{"formula": "Sn₂Re₂S₇Se", "sg": "P3m1", "case": "+2% biaxial strain parallel to (0001), zero out-of-plane strain", "xc": "PBE+D3(BJ)", "density of states within about 0.4 eV of the Fermi level [states/eV per atom]": 0.319, "energy relative to the unstrained cell [meV/atom]": 11.47, "mean in-plane stress, positive in tension [GPa]": 4.566}
{"formula": "Mn₂SSe", "sg": "C222", "case": "under +2.25% shear between [001] and [100]", "xc": "SevenNet-l3i5 (machine-learned potential)", "remark": "doubtful", "energy relative to the unstrained cell [meV/atom]": 0.514, "shear stress [GPa]": 0.304}